* CO (space group Pnma), at 0.5 GPa: BEEF-vdW (remark: doubtful) hole mass (harmonic mean over directions) 5.711 m_e
* tetragonal Mn4Si7 (space group P-4c2): DFT-r2SCAN (remark: doubtful) mean electronic relative permittivity 25.10, long-wavelength refractive index (mean over directions) 5.010
* B-tantala, ε_biax = +2% in the (100) plane, all other strains zero: DFT-r2SCAN hole mass (harmonic mean over directions) 4.167 m_e, energy relative to the unstrained cell 9.320 meV/atom, mean in-plane stress, positive in tension 6.404 GPa
* monoclinic Ge4SeTe3 (space group Pm): rev-vdW-DF2 hole mass (harmonic mean over directions) 0.144 m_e
* CoNi2Se4 (space group C2/m): MACE-MPA-0 (machine-learned potential) volume 16.6 Å³/atom
* Fe4Co4SiGe3 (space group Cm): DFT-r2SCAN (remark: doubtful: the cells may differ in a second way, such as a distortion that only some of them made, so their differences needn't come from the stated change) energy relative to the Pm order -14.37 meV/atom
* tetragonal Pt5Pd4Fe4 (space group I4/m): SCAN+rVV10 (remark: doubtful: it includes the strain energy of another functional's geometry) formation energy -0.32 eV/atom
* monoclinic NiPdGe2 (space group P21/m): SevenNet-0 (machine-learned potential) volume 15.1 Å³/atom
* Ti3Co3Cu4 (space group P3m1): DFT-r2SCAN magnetic moment 0.54 μB/atom
* cubic PbPtSr (space group P213): MACE-MPA-0 (machine-learned potential) volume 30.2 Å³/atom
* tetragonal Ni5HfAs (space group P4/mmm): DFT-r2SCAN volume 12.9 Å³/atom
* tetragonal GaInCu2Ni4 (space group I4/mmm): DFT-PBEsol formation energy -0.17 eV/atom
* gamma-TiAl (space group P4/mmm): PET-OMAD-S (machine-learned potential) volume 15.8 Å³/atom
* monoclinic Ni3PdTi2HfP4 (space group Pm), in the unit cell of HfTi2PdNi3As4: DFT-HSE06 calculated band gap 0.00 eV
* monoclinic calcium orthovanadate (space group C2/m): DFT-PBEsol volume 12.8 Å³/atom
* KBe4As2P (space group C2/m): PBE0 (remark: doubtful: the cell may not be fully relaxed) calculated band gap 1.28 eV
* hexagonal GaNiTi4N2 (space group P-6m2), under uniaxial strain of -1.5% in the [1-100] direction: DFT-PBEsol volume 12.0 Å³/atom
* trigonal sodium fluorotitanate (space group P-31m), in the unit cell of Na2ZrF6: DFT-PBEsol mean distance to the nearest neighbour 2.001 Å, mean distance from the Ti site to its 6 nearest neighbours 1.890 Å
* tetragonal Al8As7Sb (space group I-42m): MACE-MPA-0 (machine-learned potential) (remark: without LO-TO splitting) highest zone-center phonon 348 cm-1
* hexagonal Fe6HfGe4Si2 (space group P6/mmm): PET-OMat-S (machine-learned potential) bulk modulus 138 GPa
* Pb2AlNbO6 (space group Fm-3m), -1.2% uniaxial strain along [110]: DFT-HSE06 density 8.779 g/cm³, mean distance to the nearest neighbour 2.092 Å, shortest distance from Al to its first shell of neighbours 1.917 Å, longest distance from Al to its first shell of neighbours 1.946 Å, mean transverse strain 0.332 %
* trigonal Mn3HgSe3Te (space group P3m1), FM state: DFT-HSE06 calculated band gap 1.00 eV
* orthorhombic SnY4La4Ge3C2 (space group Amm2): MACE-MPA-0 (machine-learned potential) volume 26.3 Å³/atom
* hexagonal Sn2Cr (space group P6222), biaxially strained by +1.5% in the (0001) plane: r2SCAN+SOC magnetic moment 1.05 μB/atom
* O1-NiO2 (space group P-3m1), +1.6% uniaxial strain along [1-100]: r2SCAN+D3(BJ) (remark: doubtful) electron effective mass 0.84 m_e
* monoclinic NiCo2Ru (space group Cm): OFR2 density of states within about 0.2 eV of the Fermi level 1.290 states/eV per atom, mean Fermi velocity 2.593 10⁵ m/s, spin polarisation near the Fermi level -14.17 %, largest spin moment on one atom 1.503 μB
* hexagonal W3NbS2Se6 (space group P-6m2): DFT (LDA) density of states within about 0.4 eV of the Fermi level 0.208 states/eV per atom
* tetragonal Pt5Ta4 (space group I4/mmm), in the unit cell of Ta4Co5: DFT (LDA) calculated band gap 0.00 eV
* orthorhombic Zr2N2Te (space group Immm), biaxially strained by +1% in the (001) plane: r2SCANh calculated smallest direct gap 1.349 eV, median energy of the optical transitions 4.913 eV
* orthorhombic SnSSe (space group Pmc21): rev-vdW-DF2 volume 24.7 Å³/atom
* FeSn5 (space group I4/mcm): DFT-r2SCAN volume 24.3 Å³/atom
* CdSnO2 (space group Pmm2), at 4 GPa: PET-OMat-S+D3(BJ) (machine-learned potential) volume 15.8 Å³/atom